We ran r2SCAN on HSE06 geometries on a complex of a Zn-on-Al substitution and a Zn-on-Al substitution in α-aluminium oxide (charge +1, spin 3/2, about C1 symmetry, nucleus: O with 3 Al at 1.85 to 1.97 Å and 1 Zn at 2.07 Å, 2.69 Å from the atom with the most spin) (remark: the ground state is unsure; in a test radical the isotropic part was over 25% off the all-electron value) and found that its isotropic ¹⁷O hyperfine constant A$_{iso}$ is -10.8 MHz and its ¹⁷O anisotropic hfi parameter (A∥ − a)/2 is -10.5 MHz.
We ran DD-PBE0 on HSE06 geometries on a complex of a N-on-O substitution and a Zr-on-Hf substitution in hafnium dioxide (Pca2$_{1}$) (charge 0, spin 1/2, on the O site with 3 Hf at a mean 2.10 Å, about C1 symmetry, nucleus: O with 4 Hf at 2.12 to 2.26 Å, 2.8 Å from the atom with the most spin) (remark: the electron may be partly the host's own) and found that its isotropic ¹⁷O hyperfine constant A$_{iso}$ is -8.47 MHz, its ¹⁷O anisotropic hfi parameter (A∥ − a)/2 is -4.31 MHz, its eQV_zz/h at the ¹⁷O nucleus is -1.13 MHz and its site spin magnetisation (Voronoi-cell integration) is 0.025 electrons.
When a complex of a F-on-O substitution and a Hf-on-La substitution in A-lanthanum(III) oxide (charge -1, spin 1/2, on the O site with 6 La at a mean 2.73 Å, about C1 symmetry, nucleus: O with 4 La at 2.32 to 2.39 Å, 2.37 Å from the atom with the most spin) is calculated with r2SCAN on HSE06 geometries (remark: the cell is far too small for this state; in a test radical the isotropic part was over 25% off the all-electron value), the isotropic ¹⁷O hyperfine constant A$_{iso}$ is -4.24 MHz and the ¹⁷O anisotropic hfi parameter (A∥ − a)/2 is -3.84 MHz.
When Zn on Y's site in cubic Y2O3 (Ia-3) (charge 0, spin 1/2, on the Y site with 6 O at a mean 2.28 Å, about C1 symmetry, nucleus: O with 3 Y at 2.26 to 2.37 Å, with the most spin) is calculated with PBEsol on HSE06 geometries (remark: a lower, rearranged state exists), the isotropic ¹⁷O hyperfine constant A$_{iso}$ is -21.3 MHz, the ¹⁷O anisotropic hfi parameter (A∥ − a)/2 is -85.0 MHz, the eQV_zz/h at the ¹⁷O nucleus is -9.87 MHz and the site spin magnetisation (Voronoi-cell integration) is 0.584 electrons.
We ran DD-PBE0 on HSE06 geometries on a Re-on-Ga substitution in monoclinic gallia (charge +1, spin 3/2, on the Ga site with 6 O at a mean 2.00 Å, about Cs symmetry, nucleus: O with 2 Ga at 1.85 Å and 1 Re at 2.00 Å, 2.0 Å from the atom with the most spin) and found that its isotropic ¹⁷O hyperfine constant A$_{iso}$ is -0.39 MHz, its ¹⁷O anisotropic hfi parameter (A∥ − a)/2 is -3.02 MHz, its eQV_zz/h at the ¹⁷O nucleus is 6.33 MHz and its site spin magnetisation (Voronoi-cell integration) is 0.115 electrons.
We ran r2SCAN on HSE06 geometries on a complex of an Al-on-Zr substitution and an Al-on-Zr substitution in ordered Hf$_{0.5}$Zr$_{0.5}$O$_{2}$ (Pc) (polar orthorhombic phase, Hf and Zr in alternate (001) planes, charge -1, spin 1/2, about C1 symmetry, nucleus: O with 1 Al at 1.87 Å and 1 Hf at 2.21 Å, with the most spin) (remark: this charge is never the stable one; in a test radical the isotropic part was over 25% off the all-electron value) and found that its isotropic ¹⁷O hyperfine constant A$_{iso}$ is -91.3 MHz and its ¹⁷O anisotropic hfi parameter (A∥ − a)/2 is -110 MHz.
We ran r2SCAN on HSE06 geometries on a complex of a F-on-O substitution and a N-on-O substitution in rutile germanium oxide (charge +1, spin 1/2, about C2v symmetry, nucleus: O with 3 Ge at 1.88 to 1.91 Å, 3.18 Å from the atom with the most spin, mean of 2 alike) (remark: in a test radical the isotropic part was over 25% off the all-electron value) and found that its isotropic ¹⁷O hyperfine constant A$_{iso}$ is 0.52 MHz and its ¹⁷O anisotropic hfi parameter (A∥ − a)/2 is -0.74 MHz.
When Nb on Mg's site in MgO (Fm-3m) (charge +2, spin 1/2, about D4h symmetry, nucleus: O with 6 Mg at 2.05 to 2.12 Å, 4.7 Å from the atom with the most spin, mean of 8 alike) is calculated with r2SCAN on HSE06 geometries (remark: in a test radical the isotropic part was over 25% off the all-electron value), the isotropic ¹⁷O hyperfine constant A$_{iso}$ is -0.89 MHz and the ¹⁷O anisotropic hfi parameter (A∥ − a)/2 is -0.26 MHz.
When a complex of a Ta-on-Zr substitution and an Y-on-Zr substitution in monoclinic zirconium oxide (P2$_{1}$/c) (charge -1, spin 1/2, about C1 symmetry, nucleus: O with 1 Ta at 2.03 Å and 2 Zr at 2.09 to 2.15 Å, 2.03 Å from the atom with the most spin) is calculated with HSE06, the isotropic ¹⁷O hyperfine constant A$_{iso}$ is 4.25 MHz, the ¹⁷O anisotropic hfi parameter (A∥ − a)/2 is -2.78 MHz, the eQV_zz/h at the ¹⁷O nucleus is -1.66 MHz, the η is 0.71, the site spin magnetisation (Voronoi-cell integration) is 0.031 electrons and the integrated s spin density inside the atomic PAW sphere is -0.001 electrons.
When a complex of a C-on-N substitution and a N antisite on the O site in disilicon dinitride oxide (Cmc2$_{1}$) (charge -1, spin 1/2, about C1 symmetry, nucleus: O with 2 Si at 1.62 to 1.63 Å, 2.81 Å from the atom with the most spin) is calculated with HSE06, the isotropic ¹⁷O hyperfine constant A$_{iso}$ is -6.90 MHz, the ¹⁷O anisotropic hfi parameter (A∥ − a)/2 is -3.34 MHz, the eQV_zz/h at the ¹⁷O nucleus is -5.07 MHz, the η is 0.17, the site spin magnetisation (Voronoi-cell integration) is 0.020 electrons and the integrated s spin density inside the atomic PAW sphere is 0.001 electrons.
We ran DD-PBE0 on HSE06 geometries on a complex of an In-on-Zn substitution and a N-on-O substitution in wurtzite zinc(II) oxide (P6$_{3}$mc) (charge +1, spin 1/2, about C1 symmetry, nucleus: O with 4 Zn at 1.96 to 2.05 Å, 3.19 Å from the atom with the most spin) and found that its isotropic ¹⁷O hyperfine constant A$_{iso}$ is -7.19 MHz, its ¹⁷O anisotropic hfi parameter (A∥ − a)/2 is -7.91 MHz, its eQV_zz/h at the ¹⁷O nucleus is -0.87 MHz and its site spin magnetisation (Voronoi-cell integration) is 0.044 electrons.
We ran HSE06 on Ni on Sn's site in rutile SnO2 (P42/mnm) (charge -1, spin 3/2, about D2h symmetry, nucleus: O with 1 Ni at 2.03 Å and 2 Sn at 2.03 to 2.04 Å, 2.03 Å from the atom with the most spin, mean of 4 alike) (remark: the ground state is unsure) and found that its isotropic ¹⁷O hyperfine constant A$_{iso}$ is -20.4 MHz, its ¹⁷O anisotropic hfi parameter (A∥ − a)/2 is -5.76 MHz, its eQV_zz/h at the ¹⁷O nucleus is 6.59 MHz, its η is 0.26, its site spin magnetisation (Voronoi-cell integration) is 0.113 electrons and its integrated s spin density inside the atomic PAW sphere is 0.008 electrons.
When a Tc-on-Ga substitution in indium gallium zinc oxide (P2/m) (Ga and Zn ordered in rows, charge +1, spin 3/2, about Cs symmetry, nucleus: O with 1 Ga at 1.87 Å, 1 Tc at 1.96 Å and 1 Zn at 2.05 Å, 1.96 Å from the atom with the most spin, mean of 2 alike) is calculated with DD-PBE0 on HSE06 geometries, the isotropic ¹⁷O hyperfine constant A$_{iso}$ is -16.7 MHz, the ¹⁷O anisotropic hfi parameter (A∥ − a)/2 is 4.06 MHz, the eQV_zz/h at the ¹⁷O nucleus is 5.04 MHz and the site spin magnetisation (Voronoi-cell integration) is 0.133 electrons.
When a Co-on-Ti substitution in rutile titania (P4$_{2}$/mnm) (charge +1, spin 1, about C1 symmetry, nucleus: O with 3 Ti at 1.90 to 2.02 Å, 2.83 Å from the atom with the most spin) is calculated with HSE06 (remark: this charge is never the stable one), the isotropic ¹⁷O hyperfine constant A$_{iso}$ is -1.70 MHz, the ¹⁷O anisotropic hfi parameter (A∥ − a)/2 is -1.75 MHz, the site spin magnetisation (Voronoi-cell integration) is 0.018 electrons, the integrated s spin density inside the atomic PAW sphere is 0.001 electrons and the integrated p spin density inside the atomic PAW sphere is 0.016 electrons.
When Si on Hf's site next to a vacancy of O in HfSiO4 (I41/amd) (charge -1, spin 1/2, about C1 symmetry, nucleus: O with 2 Si at 1.67 to 1.76 Å and 1 Hf at 2.23 Å, 1.76 Å from the atom with the most spin) is calculated with PBEsol on HSE06 geometries, the isotropic ¹⁷O hyperfine constant A$_{iso}$ is -13.6 MHz, the ¹⁷O anisotropic hfi parameter (A∥ − a)/2 is -4.83 MHz, the eQV_zz/h at the ¹⁷O nucleus is 4.09 MHz and the site spin magnetisation (Voronoi-cell integration) is 0.027 electrons.
We ran DD-PBE0 on HSE06 geometries on a complex of a Sn-on-In substitution and the O self-interstitial in bixbyite indium sesquioxide (charge 0, spin 1/2, on the In site with 6 O at a mean 2.19 Å, about C1 symmetry, nucleus: O with 1 Sn at 2.04 Å, 1 In at 2.11 Å and 1 O at 2.14 Å, part of the defect and with the most spin) (remark: this charge is never the stable one) and found that its isotropic ¹⁷O hyperfine constant A$_{iso}$ is -40.5 MHz, its ¹⁷O anisotropic hfi parameter (A∥ − a)/2 is -95.3 MHz, its eQV_zz/h at the ¹⁷O nucleus is -10.2 MHz and its site spin magnetisation (Voronoi-cell integration) is 0.596 electrons.